reaction Rh(C2H4)2(acac)(g) + 23/2 O3(g) → Rh(s) + 2 C2H4(g) + 5 CO2(g) + 23/2 O2(g) + 7/2 H2O(g), acac: acetylacetonate; optB88-vdW//rev-vdW-DF2 (remark: this method missed its lab check, putting depositions too far uphill); electronic energy of reaction -38.96 eV; free energy change of the reaction at 200 °C, 1 bar of each gas -45.52 eV; free energy change of the reaction at 300 °C, 1 bar of each gas -46.90 eV; free energy change of the reaction at 400 °C, 1 bar of each gas -48.24 eV